Calculated properties

Q: What does r2SCAN+rVV10 with HSE06 band edges give for C2/c LuNbO4(010) on I-42d CaGeN2(110)?
A: The valence offset (film less substrate) is -2.64 eV and the conduction offset (film less substrate) is -1.45 eV.

Q: What does r2SCAN+rVV10 with HSE06 band edges give for the TiO2 (101) [I4_1/amd]/trigonal La2O3 (0001) heterojunction?
A: The valence offset (film less substrate) is -0.592 eV and the conduction offset (film less substrate) is -2.27 eV.

Q: What does r2SCAN+rVV10 with HSE06 band edges give for F-43m CuBr(110) on Pnma YScO3(001)?
A: The valence offset (film less substrate) is 1.58 eV and the conduction offset (film less substrate) is -2.53 eV.

Task: estimate the r2SCAN+rVV10 with HSE06 band edges result for the rhombohedral RbLuSe2 (0001)/rhombohedral RbHoSe2 (0001) heterojunction, fit 2 (remark: 4f levels left out).
Answer: valence offset (film less substrate) 0.0987 eV and conduction offset (film less substrate) 0.189 eV

Task: estimate the r2SCAN+rVV10 with HSE06 band edges result for the scheelite-type CaZnF4 (001)/pyrochlore La2Sn2O7 (100) heterojunction.
Answer: valence offset (film less substrate) -1.01 eV and conduction offset (film less substrate) 2.37 eV

Q: What does r2SCAN+rVV10 with HSE06 band edges give for the cubic Li2Te (111)/hexagonal CdS (10-10) heterojunction?
A: The valence offset (film less substrate) is 0.255 eV and the conduction offset (film less substrate) is 0.983 eV.

Q: What does r2SCAN+rVV10 with HSE06 band edges give for Fm-3m BaF2(110) on Pnma SrTa2O6(001)?
A: The valence offset (film less substrate) is -2.17 eV and the conduction offset (film less substrate) is 1.86 eV.

Q: What does r2SCAN+rVV10 with HSE06 band edges give for the tetragonal AgLaOS (001)/tetragonal AgGaS2 (101) heterojunction?
A: The valence offset (film less substrate) is 0.333 eV and the conduction offset (film less substrate) is 0.456 eV.

Task: estimate the r2SCAN+rVV10 with HSE06 band edges result for the tetragonal CuGaS2 (110)/cubic SrZrO3 (110) heterojunction.
Answer: valence offset (film less substrate) 1.93 eV and conduction offset (film less substrate) -0.736 eV

Q: What does r2SCAN+rVV10 with HSE06 band edges give for the scheelite-type CaZnF4 (001)/orthorhombic CaTiO3 (010) heterojunction?
A: The valence offset (film less substrate) is -2.83 eV and the conduction offset (film less substrate) is 1.07 eV.

Task: estimate the r2SCAN+rVV10 with HSE06 band edges result for the monoclinic BiVO4 (11-1)/tetragonal AgTcO4 (101) heterojunction, fit 2.
Answer: valence offset (film less substrate) 0.406 eV and conduction offset (film less substrate) 1.03 eV

Q: What does r2SCAN+rVV10 with HSE06 band edges give for the trigonal AlPO4 (0001)/cubic C (111) heterojunction?
A: The valence offset (film less substrate) is -1.81 eV and the conduction offset (film less substrate) is 0.723 eV.

Q: What does r2SCAN+rVV10 with HSE06 band edges give for the B1 LiF (100)/rhombohedral CaCN2 (01-12) heterojunction?
A: The valence offset (film less substrate) is -4.33 eV and the conduction offset (film less substrate) is 2.67 eV.

Task: estimate the r2SCAN+rVV10 with HSE06 band edges result for the hexagonal WSe2 (0001)/hexagonal MoSe2 (0001) heterojunction, fit 2.
Answer: valence offset (film less substrate) 0.235 eV and conduction offset (film less substrate) 0.249 eV
Measurements on the interface of WSe2 with MoSe2 find a valence band offset of 300 meV (WSe2's edge is the higher, monolayer heterobilayer, valence band edge at K, sub-micrometer ARPES).

Q: What does r2SCAN+rVV10 with HSE06 band edges give for the B1 LiF (100)/cubic BaF2 (110) heterojunction?
A: The valence offset (film less substrate) is -0.243 eV and the conduction offset (film less substrate) is 2.77 eV.

Task: estimate the r2SCAN+rVV10 with HSE06 band edges result for the cubic PbF2 (111)/rhombohedral GeSb2Te4 (0001) heterojunction.
Answer: valence offset (film less substrate) -2.65 eV and conduction offset (film less substrate) 2.56 eV

Q: What does r2SCAN+rVV10 with HSE06 band edges give for the cubic NaCl (100)/rhombohedral Sr3P2O8 (0001) heterojunction?
A: The valence offset (film less substrate) is -0.839 eV and the conduction offset (film less substrate) is -1.69 eV.

Q: What does r2SCAN+rVV10 with HSE06 band edges give for Fm-3m KCl(110) on P21/c As2Se3(010)?
A: The valence offset (film less substrate) is -1.73 eV and the conduction offset (film less substrate) is 2.90 eV.

Q: What does r2SCAN+rVV10 with HSE06 band edges give for the rhombohedral InF3 (10-14)/rhombohedral BaSnF6 (01-12) heterojunction?
A: The valence offset (film less substrate) is 0.478 eV and the conduction offset (film less substrate) is -0.835 eV.

Q: What does r2SCAN+rVV10 with HSE06 band edges give for the cubic CdSe (110)/chalcopyrite AgAlTe2 (110) heterojunction?
A: The valence offset (film less substrate) is -0.671 eV and the conduction offset (film less substrate) is -1.24 eV.

Q: What does r2SCAN+rVV10 with HSE06 band edges give for the cubic ZnGa2O4 (111)/orthorhombic Ca2SnO4 (010) heterojunction?
A: The valence offset (film less substrate) is -0.365 eV and the conduction offset (film less substrate) is -0.421 eV.

Q: What does r2SCAN+rVV10 with HSE06 band edges give for the cubic AlAs (110)/cubic BN (110) heterojunction?
A: The valence offset (film less substrate) is 1.85 eV and the conduction offset (film less substrate) is -1.96 eV.

Q: What does r2SCAN+rVV10 with HSE06 band edges give for the tetragonal NdOBr (001)/tetragonal LaOBr (001) heterojunction (remark: 4f levels left out)?
A: The valence offset (film less substrate) is -0.0432 eV and the conduction offset (film less substrate) is 0.427 eV.

Q: What does r2SCAN+rVV10 with HSE06 band edges give for the tetragonal ZnSiAs2 (110)/orthorhombic BaSiN2 (010) heterojunction?
A: The valence offset (film less substrate) is -0.0942 eV and the conduction offset (film less substrate) is -2.54 eV.

Task: estimate the r2SCAN+rVV10 with HSE06 band edges result for the cubic BaZrO3 (100)/SiC (110) [F-43m] heterojunction.
Answer: valence offset (film less substrate) -2.72 eV and conduction offset (film less substrate) -0.265 eV

Task: estimate the r2SCAN+rVV10 with HSE06 band edges result for F-43m ZnSe(110) on Fm-3m MgO(100).
Answer: valence offset (film less substrate) 0.491 eV and conduction offset (film less substrate) -3.86 eV

Task: estimate the r2SCAN+rVV10 with HSE06 band edges result for the cubic NaBr (100)/2H delafossite AgAlO2 (10-10) heterojunction.
Answer: valence offset (film less substrate) -0.740 eV and conduction offset (film less substrate) 1.72 eV

Task: estimate the r2SCAN+rVV10 with HSE06 band edges result for the SiO2 (100) [P4_12_12]/t-HfO2 (100) heterojunction, fit 2.
Answer: valence offset (film less substrate) 0.0534 eV and conduction offset (film less substrate) 1.30 eV

Task: estimate the r2SCAN+rVV10 with HSE06 band edges result for the B1 MgO (100)/trigonal La2O2Se (0001) heterojunction.
Answer: valence offset (film less substrate) -1.40 eV and conduction offset (film less substrate) 2.04 eV

Q: What does r2SCAN+rVV10 with HSE06 band edges give for the cubic NaF (100)/tetragonal AlInP2 (100) [zincblende (110)] heterojunction, fit 2?
A: The valence offset (film less substrate) is -5.03 eV and the conduction offset (film less substrate) is 1.62 eV.

Task: estimate the r2SCAN+rVV10 with HSE06 band edges result for the scheelite HfGeO4 (001)/hexagonal CdS (11-20) heterojunction.
Answer: valence offset (film less substrate) -2.02 eV and conduction offset (film less substrate) 2.03 eV

Task: estimate the r2SCAN+rVV10 with HSE06 band edges result for the rhombohedral RbLuS2 (10-14)/tetragonal BaTiO3 (210) heterojunction.
Answer: valence offset (film less substrate) 1.09 eV and conduction offset (film less substrate) 1.04 eV